First-principles data

tetragonal Fe₂RhCo (P4/mmm, #123), (110) surface plane, thickness t = 8.2 Å by DFT (PBEsol) => ⟨dNN⟩ 2.429 Å, film thickness measured between the outermost atomic centers 6.167 Å, minimum distance between any two atoms 2.339 Å
orthorhombic HgZnO₂ (Cmmm, #65), (110) surface plane, thickness t = 18.3 Å by DFT (PBE) => ⟨dNN⟩ 2.044 Å, film thickness measured between the outermost atomic centers 15.92 Å, minimum distance between any two atoms 1.963 Å
beta-germanium monotelluride, (100) surface plane, thickness t = 12.0 Å by DFT (PBEsol) (remark: doubtful: the cells may differ in a second way, such as a distortion that only some of them made, so their differences needn't come from the stated change) => ⟨dNN⟩ 2.750 Å, film thickness measured between the outermost atomic centers 9.006 Å, minimum distance between any two atoms 2.734 Å
gamma-TiCu, (001) surface plane, thickness t = 17.8 Å by DFT (PBE) => ⟨dNN⟩ 2.603 Å, film thickness measured between the outermost atomic centers 15.93 Å, minimum distance between any two atoms 2.571 Å
trigonal CaZn₂Sb₂ (P3̄m1, #164), (112̄0) surface plane, thickness t = 8.8 Å by DFT (PBEsol) => ⟨dNN⟩ 2.736 Å, film thickness measured between the outermost atomic centers 7.134 Å, minimum distance between any two atoms 2.617 Å
TaMo4 (R-3m), (0001) surface, 4.6 Å film by DFT (PBEsol) => ⟨dNN⟩ 2.449 Å, film thickness measured between the outermost atomic centers 3.063 Å, minimum distance between any two atoms 2.383 Å
rutile-type iridium dioxide, (110) surface plane, thickness t = 9.6 Å by DFT (PBE) => ⟨dNN⟩ 1.971 Å, film thickness measured between the outermost atomic centers 8.823 Å, minimum distance between any two atoms 1.940 Å
trigonal Mg₃ZnO₄ (P3m1, #156), (112̄0) surface plane, thickness t = 6.6 Å by DFT (PBE) => ⟨dNN⟩ 1.927 Å, film thickness measured between the outermost atomic centers 4.944 Å, minimum distance between any two atoms 1.882 Å